Calculated properties

As measured, the (10-14) surface of CaCO3 (R-3c) has a surface energy of 0.23 J/m² (calcite, single crystal, (10-14) face, cleavage). Within DFT-r2SCAN, the (10-14) surface of calcite CaCO3 (R-3c) is found to have a γ<sub>surf</sub> of 0.53 J m⁻².

Within DFT-HSE06, Li3Mg13Al13As4Se8S20 (P-42m) is found to have a calculated direct gap E<sub>g</sub>^dir of 3.66 eV and a calculated fundamental gap including spin–orbit effects of 3.60 eV.

Ta2InC (R-3m) was studied in DFT-r2SCAN, where its net spin moment equals 0.00 μ_B/atom.

Within DFT-PBEsol, the (010) surface plane of Ga<sub>9</sub>Ni<sub>6</sub>Co<sub>2</sub>LiAs<sub>2</sub> (P2/m, no. 10) (spin polarization neglected) is found to have a γ<sub>surf</sub> of 1.11 J m⁻².